rev-vdW-DF2 predicts that TaMo₂B₂ [P4/mbm, no. 127] (remark: doubtful: it includes the strain energy of another functional's geometry) has a formation energy of -0.48 eV per atom.
TM predicts that RuCo₂Ni₂RhAl₆ [Pmm2, no. 25] (remark: doubtful: it includes the strain energy of another functional's geometry) has a formation energy of -0.71 eV per atom.
PET-OMat-S (machine-learned potential) gives Fe2Pd2NiPt5 [P1] a formation energy of -0.15 eV per atom.
DFT-PBEsol predicts that PtNi3Ge4 [Pm] has a formation energy of -0.40 eV per atom.
r2SCAN+rVV10 predicts that Zr₄SnSe₁₀ [C2/m, no. 12] (remark: doubtful: it includes the strain energy of another functional's geometry) has a formation energy of -1.33 eV per atom.
MACE-MPA-0 (machine-learned potential) gives Zr₄Se₃S [I4mm, no. 107] a formation energy of -1.27 eV per atom.
DFT-PBEsol predicts that Sr2Bi2O2Te3 [C2/m] has a formation energy of -1.39 eV per atom.
MACE-MPA-0 (machine-learned potential) predicts that Ca₂Al₃GaB₄O₁₄ [R3, no. 146] has a formation energy of -2.90 eV per atom.